Computed values

Formula & System & Method & Remark & Ec,int from the path's maximum slope, forward direction [MV/cm] & Intrinsic coercive field from the maximum slope of the switching path, backward [MV/cm] \\
\hline
polar o-HfO2 with 6.25% of the cations replaced by Ce & ε = -2% (biaxial), (111) film, Hf30Ce2O64 SQS supercell, uniform P reversal, spacer and polar layers trading places & r2SCAN+rVV10 & this method missed its lab check; real films switch at far lower fields & 12.7 & 12.8 \\
polar orthorhombic HfO2 (space group Pca2₁) & (001) film, +1% biaxial strain, homogeneous switching via Pbcm with O crossing the cation planes & r2SCAN meta-GGA & the same calculation in r2SCAN+rVV10 missed its lab check; real films switch at far lower fields & 18.3 & 18.3 \\